Calculated properties

Formula, Symmetry, Case, observed, Functional, Remark, Surface energy [J/m2]
rocksalt SrS, Fm3̄m, "(110)-oriented surface, slab thickness = 8.5 Å", -, revPBE+D3(BJ), -, 1.11
B2 LuAu, -, "(110)-oriented surface, slab thickness = 7.4 Å", -, PET-OMat-S (machine-learned potential), -, 0.97
Ag1 Co1, P6̄m2, "(112̄0)-oriented surface, slab thickness = 9.2 Å", -, DFT-LDA, -, 1.32
C1 W1, P6₃/mmc, "(101̄0)-oriented surface, slab thickness = 5.1 Å", C1 W1 (P-6m2): mean surface energy = 2.8 J/m², MACE-MPA-0 (machine-learned potential), -, 2.94
B2 KCl, Pm3̄m, "(110)-oriented surface, slab thickness = 16.3 Å", KCl (Fm-3m): mean surface energy = 0.11 J/m² (298 K), DFT (r2SCAN), doubtful: it includes the strain energy of another functional's geometry, 0.24
Hf1 N3 Ti1 Zr1, Imm2, "(010)-oriented surface, slab thickness = 8.9 Å", -, DFT (PBEsol), -, 1.61
ordered Ba₀.₅Sr₀.₅, Cmmm, "(010)-oriented surface, slab thickness = 10.1 Å", -, DFT (PBE), doubtful: it includes the strain energy of another functional's geometry, 0.34
FeB-type TiSi, Pnma, "(100)-oriented surface, slab thickness = 6.5 Å", -, PET-OMAD-S (machine-learned potential), -, 2.50
WMo, Cmmm, "(100) surface, 11.1 Å film", -, vdW-DF-cx, doubtful: it includes the strain energy of another functional's geometry, 4.22
Cr1 Li1 Ru2, Fm3̄m, "(110)-oriented surface, slab thickness = 6.2 Å", -, DFT (r2SCAN), doubtful: it includes the strain energy of another functional's geometry, 2.32
N2 Nb1 V1, P3m1, "(112̄0)-oriented surface, slab thickness = 9.2 Å", -, DFT (PBEsol), -, 1.69
β-MoB, Cmcm, "(001) surface, 7.7 Å film", -, MACE-MPA-0 (machine-learned potential), -, 3.37
Ag1 Ca2 Ga1, Amm2, "(010)-oriented surface, slab thickness = 8.2 Å", -, DFT (PBE), doubtful: it includes the strain energy of another functional's geometry, 0.82
Al1 N3 Sc2, C2/m, "(100)-oriented surface, slab thickness = 4.6 Å", -, DFT (PBEsol), -, 3.26
pyrite-type PtSb2, Pa-3, "(111) surface, 3.7 Å film", -, DFT (PBEsol), "doubtful: the cells may differ in a second way, such as a distortion that only some of them made, so their differences needn't come from the stated change", 0.70
B2 HfRu, -, "(110)-oriented surface, slab thickness = 13.6 Å", -, vdW-DF-cx, -, 2.80
Ge1 Si1 W1, Cmmm, "(010)-oriented surface, slab thickness = 4.0 Å", -, DFT (PBE), doubtful: it includes the strain energy of another functional's geometry, 1.78
N2 Nb1 Ti1, P6̄m2, "(112̄0)-oriented surface, slab thickness = 8.7 Å", -, DFT (r2SCAN), doubtful: it includes the strain energy of another functional's geometry, 2.83
ordered WGe₀.₅Si₀.₅, P6̄m2, "(112̄0)-oriented surface, slab thickness = 9.4 Å", -, DFT (PBE), doubtful: it includes the strain energy of another functional's geometry, 2.20
S2 Sc1 Tl1, P6₃/mmc, "(112̄0)-oriented surface, slab thickness = 7.5 Å", -, DFT-LDA, doubtful: it includes the strain energy of another functional's geometry, 0.72
beta-CuCl, -, "(101̄0)-oriented surface, slab thickness = 13.3 Å", -, MACE-MPA-0 (machine-learned potential), -, -0.10
beta-Cu₂P₂O₇, C2/m, "(110)-oriented surface, slab thickness = 10.4 Å", -, MACE-MPA-0 (machine-learned potential), -, 0.31
orthorhombic PbF₂, -, "(010)-oriented surface, slab thickness = 3.9 Å", -, LAK, doubtful: it includes the strain energy of another functional's geometry, 0.33
Ba1 C1 Cd2 Te1, P3m1, "(112̄0)-oriented surface, slab thickness = 4.4 Å", -, DFT (PBE), -, 0.34